When an isolated W adatom on a pseudomorphic Ti monolayer on Ta(110) is calculated with transition-state theory on RPBE with PBEsol's prefactor (remark: not checked against measurements; the added element's arrangement is assumed; the prefactor is assumed, and may be tenfold off), the site-exchange rate per path with a top-layer atom, 25 °C is 0.15 s⁻¹, the site-exchange rate per path with a top-layer atom, 100 °C is 72 s⁻¹, the site-exchange rate per path with a top-layer atom, 250 °C is 86000 s⁻¹ and the site-exchange rate per path with a top-layer atom, 400 °C is 4.3e+06 s⁻¹. When a single Mo adatom on Mo(211) is calculated with transition-state theory on PBEsol with r²SCAN+rVV10's prefactor (remark: the same calculation in r2SCAN+rVV10 missed its lab check on barriers; the prefactor is assumed, and may be tenfold off), the site-exchange rate per path with a top-layer atom, 25 °C is 1.6e-08 s⁻¹, the site-exchange rate per path with a top-layer atom, 100 °C is 0.00019 s⁻¹, the site-exchange rate per path with a top-layer atom, 250 °C is 8.5 s⁻¹ and the site-exchange rate per path with a top-layer atom, 400 °C is 3200 s⁻¹. We ran transition-state theory on PBEsol with r²SCAN+rVV10's prefactor on a single Mo adatom on W(110) with Pb in a quarter of its top layer (remark: not checked against measurements; the adatom is metastable, as it's lower once it enters or rearranges the surface; the added element's arrangement is assumed; the prefactor is assumed, and may be tenfold off) and found that its site-exchange rate per path with a top-layer atom, 25 °C is 3.5e-17 s⁻¹, its site-exchange rate per path with a top-layer atom, 100 °C is 2.8e-11 s⁻¹, its site-exchange rate per path with a top-layer atom, 250 °C is 0.00015 s⁻¹ and its site-exchange rate per path with a top-layer atom, 400 °C is 0.79 s⁻¹. When a single ruthenium adatom on Cu(100) whose surface layer is a quarter Au is calculated with transition-state theory on r²SCAN+rVV10 (remark: not checked against measurements; the adatom is metastable, as it's lower once it enters or rearranges the surface; the added element's arrangement is assumed; the prefactor is assumed, and may be tenfold off), the site-exchange rate per path with a top-layer atom, 25 °C is 61000 s⁻¹, the site-exchange rate per path with a top-layer atom, 100 °C is 2.3e+06 s⁻¹, the site-exchange rate per path with a top-layer atom, 250 °C is 1.5e+08 s⁻¹ and the site-exchange rate per path with a top-layer atom, 400 °C is 1.5e+09 s⁻¹. When a single Ag adatom on the Ag(100) surface is calculated with transition-state theory on r²SCAN+rVV10 (remark: this method missed its lab check on barriers; the prefactor is assumed, and may be tenfold off), the site-exchange rate per path with a top-layer atom, 25 °C is 3.4 s⁻¹, the site-exchange rate per path with a top-layer atom, 100 °C is 840 s⁻¹, the site-exchange rate per path with a top-layer atom, 250 °C is 440000 s⁻¹ and the site-exchange rate per path with a top-layer atom, 400 °C is 1.4e+07 s⁻¹. When an isolated Ta adatom on Al(111) is calculated with transition-state theory on r²SCAN+rVV10 (remark: this method missed its lab check on barriers; a lower route may have been missed; the prefactor is assumed, and may be tenfold off), the site-exchange rate per path with a top-layer atom, 25 °C is 98 s⁻¹, the site-exchange rate per path with a top-layer atom, 100 °C is 18000 s⁻¹, the site-exchange rate per path with a top-layer atom, 250 °C is 7.6e+06 s⁻¹ and the site-exchange rate per path with a top-layer atom, 400 °C is 2.3e+08 s⁻¹. When a single copper adatom on Co(0001) whose surface layer is a quarter Bi is calculated with transition-state theory on r²SCAN+rVV10 with RPBE's prefactor (remark: not checked against measurements; the adatom is metastable, as it's lower once it enters or rearranges the surface; the added element's arrangement is assumed; the prefactor is assumed, and may be tenfold off), the site-exchange rate per path with a top-layer atom, 25 °C is 6.4 s⁻¹, the site-exchange rate per path with a top-layer atom, 100 °C is 1300 s⁻¹, the site-exchange rate per path with a top-layer atom, 250 °C is 560000 s⁻¹ and the site-exchange rate per path with a top-layer atom, 400 °C is 1.6e+07 s⁻¹. We ran transition-state theory on r²SCAN+rVV10 with PBEsol's prefactor on an isolated Co adatom on a pseudomorphic Ni monolayer on Ru(0001) (remark: not checked against measurements; it's partly embedded in the top layer; the added element's arrangement is assumed; the prefactor is assumed, and may be tenfold off) and found that its site-exchange rate per path with a top-layer atom, 25 °C is 490000 s⁻¹, its site-exchange rate per path with a top-layer atom, 100 °C is 1.2e+07 s⁻¹, its site-exchange rate per path with a top-layer atom, 250 °C is 5e+08 s⁻¹ and its site-exchange rate per path with a top-layer atom, 400 °C is 3.8e+09 s⁻¹. We ran transition-state theory on PBEsol on a single Rh adatom on Rh(111) with Ag in a quarter of its top layer (remark: not checked against measurements; functionals disagree on its spin; the added element's arrangement is assumed; the prefactor is assumed, and may be tenfold off) and found that its site-exchange rate per path with a top-layer atom, 25 °C is 5.4e-14 s⁻¹, its site-exchange rate per path with a top-layer atom, 100 °C is 7.7e-09 s⁻¹, its site-exchange rate per path with a top-layer atom, 250 °C is 0.0057 s⁻¹ and its site-exchange rate per path with a top-layer atom, 400 °C is 10 s⁻¹.